DFT results

Q: What does r2SCAN+rVV10 give for a (211)-oriented cubic Ca$_3$B$_2$N$_4$ surface (Pm$\bar{3}$m)?
A: The specific surface energy is 1.94 J m-2.

Task: estimate the r2SCAN+rVV10 result for the (10-2) surface of Li2Ag8Pb5Mg5S20 (C2).
Answer: specific surface energy 0.50 J m-2

Task: estimate the r²SCAN result for the (01-13) surface of Pd3Au3Zn2Ga2Al2 (P-3m1).
Answer: specific surface energy 0.98 J m-2

Q: What does r²SCAN give for a (111)-oriented cubic Mg$_4$Rh$_6$PtAs$_6$ surface (Im$\bar{3}$m)?
A: The specific surface energy is 1.08 J m-2.

Q: What does r²SCAN give for a (10$\bar{1}$3)-oriented hexagonal Ti$_2$Be$_3$Ga surface (P6$_3$/mmc)?
A: The specific surface energy is 2.21 J m-2.

Q: What does r²SCAN give for the (11-1) surface of CoRuP2 (P21) (no spin)?
A: The specific surface energy is 1.69 J m-2.

Q: What does r²SCAN give for the (310) surface of Sm5NiBi2 (I4/mcm)?
A: The specific surface energy is 0.86 J m-2.

Q: What does r2SCAN+rVV10 give for a (001)-oriented tetragonal Zr$_3$Te$_2$ surface (I4/mmm)?
A: The specific surface energy is 0.23 J m-2.

Task: estimate the r2SCAN+rVV10 result for a (010)-oriented monoclinic CuCdZnTe$_3$ surface (Cm).
Answer: specific surface energy 0.47 J m-2

Task: estimate the r²SCAN result for a (112)-oriented orthorhombic TiIrGe surface (Pnma).
Answer: specific surface energy 1.67 J m-2

Task: estimate the r²SCAN result for the (010) surface of NaYBr4 (P2/c).
Answer: specific surface energy 0.14 J m-2

Task: estimate the r²SCAN result for a (10$\bar{1}$3)-oriented trigonal LiPtSb$_2$ surface (P$\bar{3}$m1).
Answer: specific surface energy 0.61 J m-2

Q: What does r²SCAN give for a (001)-oriented orthorhombic Rh$_2$PtGe$_3$ surface (Pnma)?
A: The specific surface energy is 1.68 J m-2.

Q: What does r²SCAN give for a (210)-oriented cubic VIrSi surface (F$\bar{4}$3m)?
A: The specific surface energy is 2.61 J m-2.

Q: What does r²SCAN give for a (22$\bar{1}$)-oriented monoclinic MgBe$_2$S$_3$ surface (Cc)?
A: The specific surface energy is 0.81 J m-2.

Q: What does r²SCAN give for a (111)-oriented cubic Cs$_8$Ta$_5$V$_3$N$_{16}$ surface (P$\bar{4}$3m) (remark: may be polar)?
A: The specific surface energy is 1.22 J m-2.